Simulation summary

Formula; Symmetry; System; Functional; Remark; ΔE_sub [eV]
C15 TaV2; Fd-3m; Sc substituting for Ta, 1 in 8; optPBE-vdW; -; 1.4
ordered Cd₀.₈₇₅Hg₀.₁₂₅Se₀.₈₇₅Te₀.₁₂₅; P3m1; Li-on-Cd substitution (site 1 of 7), 1/21 substitution; HSE; doubtful: it includes the strain energy of another functional's geometry; 0.4
ScAlO3 perovskite; Pnma; Pb substituting for Sc, 1 in 8; r²SCAN; -; 8.4
V₂MoB₆; P6/mmm; W-on-vanadium substitution, 1/6 substitution; BLYP; doubtful: it includes the strain energy of another functional's geometry; 1.9
HgZn3O4; Pmn21; N substituting for O (site 2 of 3), 1 in 16; r²SCAN; -; 4.4
Cu₂HgI₄; P4̄2m; Ga-on-Hg substitution, 1/4 substitution; r²SCAN; -; 0.2
tetragonal SrHfO₃; I4/mcm; Lu-on-Sr substitution, 1/6 substitution; PET-OMat-S (machine-learned potential); doubtful: the cell's symmetry or starting geometry may have kept it from a lower structure; 1.0
AgCd₂InS₄; Cm; Br-on-S substitution (next to 1 Ag, 1 Cd and 2 In), 1/16 substitution; PET-MAD-S 1.6 (machine-learned potential); -; 0.3
NaO₄I; C2/c; Mg-on-Na substitution, 1/4 substitution; DFT-LDA; doubtful: it includes the strain energy of another functional's geometry; -2.1
W4S7Te; Pm; I substituting for S (site 6 of 7), 1 in 28; rVV10; -; 2.3
TaWGeSi3; P4mm; Zr substituting for W, 1 in 4; PET-OMat-S (machine-learned potential); -; -0.4
Y₂Ru₃CoSi₄; P4̄m2; Fe-on-Co substitution, 1/4 substitution; BEEF-vdW; -; 0.4
Rh₂ZnSn₄; R3̄m; Ag-on-Zn substitution, 1/4 substitution; HSE; -; 0.2
CoAl₂; P4/mmm; Cd-on-Al substitution, 1/16 substitution; r²SCAN; -; 1.2
BaCd₂; Imma; La-on-Ba substitution, 1/8 substitution; GGA-PBEsol; -; 0.1
CaLaSe2; I41/amd; S substituting for Se, 1 in 16; PET-OMat-S (machine-learned potential); -; -0.2
WC-type RuB; -; Bi-on-Ru substitution, 1/18 substitution; r2SCAN+SOC; -; 7.1
tetragonal Cu₂CdGeSe₄; -; Sn-on-Cu substitution, 1/8 substitution; optB88-vdW; doubtful: it includes the strain energy of another functional's geometry; 0.7
SnPt₄S₇Se₃; P3m1; Bi-on-Pt substitution (site 3 of 4), 1/12 substitution; HSE06+D3(BJ); doubtful: it includes the strain energy of another functional's geometry; 1.8
perovskite SrFeO₃; -; Ru-on-Sr substitution, 1/8 substitution; HSE; doubtful: it includes the strain energy of another functional's geometry; 5.2
Pt₉Pd₂Au; P4/mmm; Zn-on-Pt substitution (site 3 of 4), 1/36 substitution; r²SCAN; -; -1.4
BaIr; P63/mmc; Pd substituting for Ir (site 1 of 2), 1 in 16; r²SCAN; -; -0.5
Sr₄GeTeI₂; P2/m; P-on-Ge substitution, 1/4 substitution; r2SCAN+rVV10; -; -1.5
TiMo₃Ga₂C₂; P3m1; Nb-on-Mo substitution (site 2 of 3), 1/12 substitution; r²SCAN; -; -0.9